DFT results

Within r2SCAN, FeCoSn2 (P2/m, no. 10) is found to have a bulk modulus of 107 GPa.